Simulation summary

r2SCAN gives an H atom (of a hydroxyl; nearest O at 0.966 and 2.62 Å; its O has Zn at 2.05 Å (which has 4 O), In at 2.22 Å (5 O), In at 2.25 Å (6 O)) at interstitial H (charge +1; as a hydroxyl; nearest metals Zn at 2.5 Å, In at 2.8 Å, In at 2.8 Å, Ga at 3.0 Å and In at 3.1 Å) in InGaZnO4 (amorphous, quench rate = 270 K/ps) (remark: such values missed their lab check, which had only other elements; a learned potential made the glass) a ²H quadrupolar coupling constant (C_Q) of 0.301 MHz and an electric field gradient asymmetry parameter of 0.02.